Simulation summary

r2SCAN run on Ca₂IrAu (space group No. 225) finished: volume = 21.2 Å3/atom
PBE run on AlAcO3 (space group Pm-3m) finished: theoretical energy band gap = 4.12 eV
HSE06 run on K2CuSb (space group Cmcm) finished: theoretical direct band gap = 1.97 eV, ρ_calc = 3.30 g/cm3, formation energy with respect to competing phases = -33 meV/atom
r2SCAN+U run on Mg4Ni3O8 (space group I4/mmm) finished: total magnetic moment per atom = 0.00 μ_B/atom
HSE06 with 30% exact exchange run on TlCu₂InSe₄ (space group No. 82), share: 30 finished: HSE06 gap at a Fock exchange fraction of 30% = 0.38 eV
PBE run on FeSb2 (space group Pnnm) finished: ρ_calc = 8.15 g/cm3, formation energy with respect to competing phases = -6 meV/atom, energy of cohesion = 3.45 eV per atom, density of states at the Fermi level = 0.21 per eV per atom [experimental value: density = 8.16 g/cm³ (loellingite, 298 K)]
r2SCAN+U run on Ba₂CoNbO₆ (space group No. 127) finished: max. atomic moment = 2.84 μ_B, saturation magnetization = 0.00 T, energy of the lowest non-ferromagnetic order relative to the ferromagnetic state = -154 meV per magnetic atom
HSE06 run on NaIO₂F₂ (space group No. 63) finished: theoretical direct band gap = 6.14 eV
HSE06 run on K-dawsonite (KAl(CO₃)(OH)₂) finished: formation energy from the elements = -1.93 eV per atom
r2SCAN run on Lu₃PS₃ (space group No. 47) finished: volume = 23.0 Å3/atom
r2SCAN+rVV10 run on NaTl4O2I (space group C2/c) finished: bulk elastic modulus = 20 GPa
r2SCAN run on CsSnI₂Cl (space group No. 123) finished: ρ_calc = 4.14 g/cm3, formation energy with respect to competing phases = 26 meV/atom